At the r2SCAN+rVV10 shifted to the HSE06 gap level, RbUOCl$_4$ (space group C2/m, monoclinic) shows a threshold energy for direct absorption of 1 per micrometer of 5.14 eV, a calculated excess of the optical onset over the energy gap of 1.34 eV, a threshold energy for direct absorption of 10 per micrometer of 5.36 eV, a direct absorption coefficient at 589 nm of 0.00 per μm and an ideal solar cell efficiency for a 0.5 μm thick absorber with direct absorption only of 0.0 %. At the DFT-r2SCAN level, the 121Sb Mössbauer spectrum of Cu$_3$SbS$_4$ (space group Pmn2$_1$, orthorhombic) shows a Sb isomer shift δ (vs. InSb) of -0.62 mm/s, a Sb quadrupole interaction eQV_zz of -0.47 mm/s, a V$_{zz}$(Sb) of 1.07 ×10²¹ V/m² and an EFG asymmetry (Sb) of 0.56. At the DFT-r2SCAN level, MgZrRh$_4$Zn$_2$ (space group P4/mmm, tetragonal) shows a 4d-projected electron count per Zr site in the occupied bands of 3.0, a centre of gravity of the occupied Zr 4d states with respect to the Fermi energy of -2.88 eV, a 4d-projected electron count per Rh site in the occupied bands of 8.6, a centre of gravity of the occupied Rh 4d states with respect to the Fermi energy of -2.18 eV, a 3d-projected electron count per Zn site in the occupied bands of 10 and a centre of gravity of the occupied Zn 3d states with respect to the Fermi energy of -6.76 eV. At the r2SCAN+rVV10 level, LaGaSe2 (space group C2) shows a splitting of the top two valence bands of 0.21 eV.